First-principles data

Ti2CrPtN (space group P4/mmm, tetragonal) by r2SCAN meta-GGA => titanium 3d occupation number per atom 2.7, occupied Ti 3d band centre relative to E_F -2.72 eV, chromium 3d occupation number per atom 4.8, occupied Cr 3d band centre relative to E_F -2.73 eV, platinum 5d occupation number per atom 8.9, occupied Pt 5d band centre relative to E_F -3.94 eV
SrLaScO4 (space group Cmc21, orthorhombic) by r2SCAN meta-GGA => lanthanum 5d occupation number per atom 1.2, occupied La 5d band center relative to the valence band maximum -2.02 eV, lanthanum 4f occupation number per atom 0.2, occupied La 4f band center relative to the valence band maximum -1.29 eV, scandium 3d occupation number per atom 1.2, occupied Sc 3d band center relative to the valence band maximum -2.19 eV
Sc2Zn5Sn (space group Cmcm, orthorhombic) by r2SCAN meta-GGA => scandium 3d occupation number per atom 2.1, occupied Sc 3d band centre relative to E_F -1.62 eV, zinc 3d occupation number per atom 10, occupied Zn 3d band centre relative to E_F -7.55 eV, tin 5s occupation number per atom 1.5, occupied Sn 5s band centre relative to E_F -7.93 eV
K2SnBi2 (space group C2/m) by r2SCAN+rVV10 => bismuth 6s occupation number per atom 1.8, occupied Bi 6s band centre relative to E_F -10.75 eV, bismuth 6p occupation number per atom 3.7, occupied Bi 6p band centre relative to E_F -2.09 eV
Ba3SrGe2O8 (space group P-3m1, trigonal) by r2SCAN meta-GGA => barium 5p occupation number per atom 5.9, occupied Ba 5p band center relative to the valence band maximum -10.59 eV, germanium 4s occupation number per atom 0.5, occupied Ge 4s band center relative to the valence band maximum -5.62 eV, germanium 4p occupation number per atom 1.0, occupied Ge 4p band center relative to the valence band maximum -2.89 eV
SrY2Se3 (space group P-3m1, trigonal) by r2SCAN+rVV10 => yttrium 4d occupation number per atom 2.2, selenium 4p occupation number per atom 4.8, occupied Se 4p band centre relative to E_F -4.92 eV
PrNi2Sb2 (space group P4/nmm) by r2SCAN meta-GGA => antimony 5p occupation number per atom 3.6, occupied Sb 5p band centre relative to E_F -3.91 eV
Sc(BF4)3 (space group P63/m) by r2SCAN meta-GGA => scandium 3d occupation number per atom 0.9, occupied Sc 3d band center relative to the valence band maximum -3.87 eV, boron 2p occupation number per atom 0.8, occupied B 2p band center relative to the valence band maximum -4.55 eV, fluorine 2p occupation number per atom 5.5, occupied F 2p band center relative to the valence band maximum -2.30 eV
Zr5P2S4 (space group R-3m, rhombohedral) by r2SCAN+rVV10 => zirconium 4d occupation number per atom 3.1, occupied Zr 4d band centre relative to E_F -3.44 eV, phosphorus 3p occupation number per atom 3.7, occupied P 3p band centre relative to E_F -4.24 eV, sulfur 3p occupation number per atom 4.5, occupied S 3p band centre relative to E_F -4.32 eV
KU2(PO4)3 (space group R-3c, rhombohedral) by r2SCAN+U => potassium 3p occupation number per atom 6.0, occupied K 3p band center relative to the valence band maximum -13.29 eV, uranium 6d occupation number per atom 1.4, occupied U 6d band center relative to the valence band maximum -5.64 eV, uranium 5f occupation number per atom 2.7, occupied U 5f band center relative to the valence band maximum -1.08 eV
La3ScAu2 (space group Ibam, orthorhombic) by r2SCAN meta-GGA => lanthanum 5d occupation number per atom 2.3, occupied La 5d band centre relative to E_F -1.41 eV, lanthanum 4f occupation number per atom 0.1, occupied La 4f band centre relative to E_F -1.59 eV, scandium 3d occupation number per atom 1.8, occupied Sc 3d band centre relative to E_F -1.74 eV
FeV3Sb2(PO4)6 (space group P1, triclinic) by r2SCAN+U => antimony 5p occupation number per atom 1.3, occupied Sb 5p band center relative to the valence band maximum -5.82 eV, phosphorus 3p occupation number per atom 1.0, occupied P 3p band center relative to the valence band maximum -6.68 eV, oxygen 2p occupation number per atom 5.0, occupied O 2p band center relative to the valence band maximum -4.60 eV